LDA gives Pb$_2$SeTe (No. 26) (remark: doubtful: it includes the strain energy of another functional's geometry) a formation energy of -0.36 eV per atom.
LDA gives cubic double perovskite CdO$_6$Sr$_2$W (No. 225) (remark: doubtful: it includes the strain energy of another functional's geometry) a formation energy of -2.78 eV per atom.
LDA gives AlGaInSb$_3$ (No. 8) (initial space group Cm, form 2) an energy relative to the Cm (form 1) structure of -5.52 meV/atom.
PBE gives Mn$_2$O$_4$Y (No. 15) (under biaxial strain of +2% in the (001) plane) (remark: not the ground state) a lattice constant a of 9.087 Å, a lattice constant b of 8.886 Å, a lattice constant c of 6.338 Å, a density of 4.668 g/cm³, a mean distance to the nearest neighbour of 2.039 Å and a shortest distance from Y to its first shell of neighbours of 2.257 Å.